* MgAl2GeO6 in R3, cell parameters taken from MgAl2SnO6: DFT (r2SCAN) average nearest-neighbour interatomic distance 1.919 Å, average distance from the Ge site to its 6 nearest neighbors 1.939 Å
* Sr4Se2BrCl3 in Cm: optB88-vdW theoretical minimum direct band gap 3.447 eV
* TiPtS3Se in P3m1, +1.6% (0001) biaxial strain, out-of-plane dimension fixed: r2SCAN+D3(BJ) (remark: without LO-TO splitting) top zone-centre optical mode 344 cm^-1
* AlBN2 in P-4m2, (001)-plane biaxial strain: +1%: DFT (r2SCAN) lattice parameter a 2.825 Å, lattice constant c 8.148 Å, theoretical density 3.360 g/cm^3, average nearest-neighbour interatomic distance 1.721 Å, shortest N nearest-neighbour distance 1.652 Å, distance from N to its farthest first-shell neighbor 1.840 Å
* Hg2Be3S4Se in R3m: DFT (PBEsol) volume 18.6 Å3/atom
* NaLiCdO2 in C2/m: DFT (PBEsol) (remark: doubtful) reciprocal of the direction-averaged inverse hole effective mass 0.780 mₑ
* SrAuGa2Sn in Imm2: SevenNet-l3i5 (machine-learned potential) bulk elastic modulus 54 GPa
* In4BP5 in I-4m2: EV93 (remark: doubtful) average electron effective mass 0.34 mₑ